Computed values

Lu2Ir5InB2 in No. 65 was studied in DFT (r2SCAN), where its magnetization M equals 0.00 μ_B/atom. Within DFT (r2SCAN), Sc3ZrAu4 in No. 229 is found to have an incompressibility of 122 GPa. Within r2SCAN+U, dinickel trioxide in No. 12 is found to have a volume per atom of 10.1 Å3/atom. Within r2SCAN+U, Ra2SrMoO6 in No. 87 is found to have a volumetric mass density of 7.44 g/cm3 and an energy relative to competing phases of -60 meV atom⁻¹.